DFT results

According to r2SCAN shifted to the HSE06 gap, RbNaZn$_3$O$_4$ (Cm) has a refractive index at 589 nm for light polarized at 56° to a of 1.87, a refractive index for 589 nm light polarised parallel to the b-axis of 1.92 and a principal index of refraction at λ = 589 nm with vibration direction 13° from c of 1.92.
According to r2SCAN shifted to the HSE06 gap, CsC2N5 (C2/c) has a principal index of refraction at λ = 589 nm with vibration direction 17° from c of 1.49, a refractive index at 589 nm for light polarized at 14° to a of 1.68 and a refractive index for 589 nm light polarised parallel to the b-axis of 1.96.